Simulation summary

* SrSnP (space group No. 129), (100) face, 6.5 Å film: r2SCAN (remark: doubtful: it includes the strain energy of another functional's geometry) surface formation energy 0.74 J/m2
* tetragonal silicon disulfide (space group No. 122), (110) face, 9.7 Å film: LDA (remark: doubtful: it includes the strain energy of another functional's geometry) surface formation energy 0.81 J/m2
* Ti$_2$NbN$_3$ (space group No. 139), (001) face, 12.9 Å film: revPBE (remark: doubtful: it includes the strain energy of another functional's geometry) surface formation energy 1.12 J/m2
* ZrNb3 (space group Cmmm), (100) surface, 11.5 Å film: rev-vdW-DF2 (remark: doubtful: it includes the strain energy of another functional's geometry) surface formation energy 2.21 J/m2
* Sr2MgWO6 (space group I4/m), (100) surface, 11.0 Å film: r2SCAN surface formation energy 1.51 J/m2
* TaNbN2 (space group Imm2), (010) surface, 8.6 Å film: LDA surface formation energy 3.75 J/m2
* ScGaAlN$_3$ (space group No. 107), (110) face, 6.5 Å film: PBE (remark: doubtful: it includes the strain energy of another functional's geometry) surface formation energy 0.86 J/m2
* Al2CS (space group R-3m), (11-20) surface, 4.8 Å film: PET-MAD-S 1.6 (machine-learned potential) surface formation energy 1.82 J/m2
* 4H hexagonal elemental silver, (0001) face, 16.5 Å film: PBE+rVV10L surface formation energy 1.01 J/m2; vs measured: Ag (Fm-3m): mean surface energy 1.14 J/m² (crystal-vapor)
* iridium dioxide (space group No. 136), (001) face, 6.4 Å film: PET-OMat-S (machine-learned potential) surface formation energy 2.16 J/m2
* MoAl$_5$ (space group No. 182), (10-10) face, 4.2 Å film: PET-OMat-S (machine-learned potential) surface formation energy 1.83 J/m2
* Cd$_5$S$_3$SeTe (space group No. 160), (11-20) face, 4.2 Å film: PBE+D3(BJ) (remark: doubtful: it includes the strain energy of another functional's geometry) surface formation energy 0.40 J/m2
* BN (space group F-43m), (110) surface, 6.4 Å film: PBEsol (remark: doubtful: it includes the strain energy of another functional's geometry) surface formation energy 3.16 J/m2
* CsCNS (space group Pnma), (100) surface, 12.3 Å film: r²SCAN+D3(BJ)-ATM surface formation energy 0.19 J/m2
* Cd$_2$AsCl (space group No. 160), (11-20) face, 8.8 Å film: PBE+D3(BJ) (remark: doubtful: it includes the strain energy of another functional's geometry) surface formation energy 0.28 J/m2
* LiLa$_2$RuO$_6$ (space group No. 14), (010) face, 11.6 Å film: PBE (remark: not the ground state) surface formation energy 1.02 J/m2
* BaMgC$_2$O$_6$ (space group No. 166), (11-20) face, 10.2 Å film: PET-MAD-S 1.6+D3(BJ) (machine-learned potential) surface formation energy 1.05 J/m2
* rock-salt cadmium(II) oxide, (001) face, 7.1 Å film: MACE-MPA-0 (machine-learned potential) surface formation energy 0.53 J/m2; vs measured: CdO (Fm-3m): mean surface energy 0.5 J/m² (rough surface enthalpy from heat of dissolution of powder, heat of solution calorimetry)
* HfTiO4 (space group I-4m2), (100) surface, 5.9 Å film: MACE-MPA-0 (machine-learned potential) surface formation energy 0.76 J/m2
* matlockite-type barium hydride chloride, (100) face, 6.6 Å film: rSCAN (remark: doubtful: it includes the strain energy of another functional's geometry) surface formation energy 0.51 J/m2
* Al$_5$P$_2$As$_3$ (space group No. 160), (11-20) face, 4.0 Å film: AM05 (remark: doubtful: it includes the strain energy of another functional's geometry) surface formation energy 0.67 J/m2
* Fe2RuPb (space group Fm-3m), (110) surface, 6.5 Å film: SevenNet-0 (machine-learned potential) surface formation energy 0.83 J/m2
* bismuth-I, (0001) face, 3.9 Å film: PET-OMat-S (machine-learned potential) surface formation energy 0.17 J/m2; vs measured: Bi (phase not stated): mean surface energy 0.521 J/m² (512 K, in vacuum or argon)
* Ti2SiGe (space group C2/m), (010) surface, 5.5 Å film: r2SCAN surface formation energy 1.71 J/m2
* Au2SnTe3 (space group Imm2), (100) surface, 9.1 Å film: PBEsol surface formation energy 0.27 J/m2
* beta-tin(IV) nitride, (0001) face, 5.2 Å film: SevenNet-0 (machine-learned potential) surface formation energy 1.43 J/m2
* molybdenum phosphide (space group No. 187), (11-20) face, 6.4 Å film: vdW-DF-C09 (remark: doubtful: it includes the strain energy of another functional's geometry) surface formation energy 2.91 J/m2
* InAlP$_2$ (space group No. 156), (11-20) face, 6.0 Å film: LDA (remark: doubtful: it includes the strain energy of another functional's geometry) surface formation energy 0.87 J/m2
* hcp copper, (0001) face, 12.3 Å film: PET-OMat-S (machine-learned potential) surface formation energy 1.40 J/m2; vs measured: Cu (Fm-3m): mean surface energy 1.725 J/m²
* Sc$_4$AlN$_5$ (space group No. 12), (100) face, 13.6 Å film: PBE surface formation energy 3.31 J/m2
* indium(III) antimonide (space group No. 59), (010) face, 15.2 Å film: r²SCAN+D3(BJ) (remark: doubtful: it includes the strain energy of another functional's geometry) surface formation energy 0.52 J/m2
* LiGaS2 (space group Pmn21), (100) surface, 5.7 Å film: MACE-MPA-0+D3(BJ) (machine-learned potential) surface formation energy 0.59 J/m2